Simulation summary

## ThCr2Si2-type BaPd2As2 in I4/mmm, neutral As vacancy, 25-atom cell, from the pure elements
PBE results
E_f: 0.87 eV

## α-Si3N4 in P31c, neutral Si interstitial, 28-atom cell, N-rich
PBEsol results
remark: doubtful: it includes the strain energy of another functional's geometry
E_f: 8.09 eV

## monoclinic Ni2PtIrSi4 in Pm, neutral nickel interstitial (Ni_i), 32-site supercell, all Δμ = 0 relative to the elemental phases
LDA results
remark: doubtful: it includes the strain energy of another functional's geometry
E_f: 0.19 eV

## InGaNAs in P3m1, neutral In-on-Ga antisite (next to 1 N), 32-atom cell, from the pure elements
PBE+D3(BJ) results
remark: doubtful: it includes the strain energy of another functional's geometry
E_f: 1.23 eV

## monoclinic Al4GaInN6 in Cm, neutral gallium interstitial (Ga_i), 24-site supercell, all Δμ = 0 relative to the elemental phases
r2SCAN+D3(BJ) results
remark: doubtful: it includes the strain energy of another functional's geometry
E_f: 8.32 eV

## tetragonal Zr2CN in P4/mmm, neutral carbon interstitial (C_i), 32-site supercell, all Δμ = 0 relative to the elemental phases
r2SCAN results
E_f: 4.56 eV

## monoclinic AlSe in C2/m, neutral vacant aluminum site (Va_Al), 36-site supercell, μ_Se at the Se-rich limit
r2SCAN+D3(BJ) results
E_f: 1.21 eV

## SnSi6Ge7 in R3, neutral Si vacancy (site 1 of 2), 28-atom cell, from the pure elements
AM05 results
remark: doubtful: it includes the strain energy of another functional's geometry
E_f: 2.70 eV